Simulation summary

ZnAgF₄ (P2₁/c) by DFT-HSE06 => largest unsigned sphere-projected magnetic moment among silver sites 0.62 μB
BiGaSr₄ (C2/c) by DFT-r2SCAN => site-projected magnetic moment of Ga 0.04 μB, site-projected magnetic moment of Bi 0.04 μB
Sn₂CuPtY (I4̄m2) by DFT-r2SCAN => imaginary part of the interband dielectric function at 3 eV 14, imaginary part of the interband dielectric function at 5 eV 8.2
Mn₂LiCl₆ (P1) by DFT-HSE06 => largest unsigned sphere-projected magnetic moment among manganese sites 4.43 μB
ZrSrN₂ (I4₁/amd) by DFT-r2SCAN => in-plane (ab) hole effective mass 1.2 m_e, effective hole mass along the crystallographic c axis 0.53 m_e
C18H22Cl4N6O4Pt (P-1) by DFT-HSE06 => calculated Eg 3.26 eV
PdLi₈O₆ (R3̄) by DFT-r2SCAN => mean atomic volume 8.3 Å³ per atom
CrH₂Cl₆ (C2/c) by DFT-HSE06 => largest unsigned sphere-projected magnetic moment among chromium sites 2.12 μB, largest unsigned sphere-projected magnetic moment among chlorine sites 0.11 μB